Simulation summary

We ran GFN1-xTB (tight binding) on Ga₅PAs₄ (R3m) and found that its volume is 23.7 Å³/atom.
When Ge₄SSeTe₂ (Pm) is calculated with PET-MAD-S 1.6 (machine-learned potential) (remark: without LO-TO splitting), the highest zone-center phonon frequency is 250 cm-1.
We ran DFT (r2SCAN) on HfSn₃O₈ (I-42m) and found that its lattice constant a is 5.042 Å, its lattice constant c is 10.71 Å, its density is 8.080 g/cm³ and its mean distance to the nearest neighbour is 2.016 Å.
We ran DFT-PBEsol on In₃AlP₂Bi₂ (R3m) (remark: without LO-TO splitting) and found that its highest zone-center phonon frequency is 306 cm-1.